Simulation summary

r²SCAN+rVV10 gives the reaction C-H* + RuO4 → C-(RuO4·H)* at a full inhibitor layer of (dimethylamino)trimethylsilane (bound by SiMe3(NMe2) + H* → SiC3H9* + C2H7N; 0.7 per nm²) on methylated amorphous SiO2 (a model of SiOCH), with 2.8 Si-CH3 and 1.4 OH per nm² (1.45 nm² cell) (remark: one patch of a glass that a learned potential made; the slab may have a lower form) a TS bond length of the reacting H–O pair of 1.13 Å, a TS bond length of the reacting O–C pair of 2.30 Å and a TS bond length of the reacting C–H pair of 1.45 Å.